LDA run on monoclinic In2CaO4 [P2_1/m, monoclinic] (remark: doubtful: it includes the strain energy of another functional's geometry) finished: E_f = -2.2 eV atom⁻¹
r2SCAN+D4 run on hexagonal InKSi [P-6m2, hexagonal] finished: E_f = -0.1 eV atom⁻¹
HSE06 run on tetragonal MoV4C4 [I4/m, tetragonal] finished: E_f = -0.6 eV atom⁻¹
PET-MAD-S 1.6+D3(BJ) (machine-learned potential) run on orthorhombic PdCs2F3Cl [Amm2, orthorhombic] finished: E_f = -2.2 eV atom⁻¹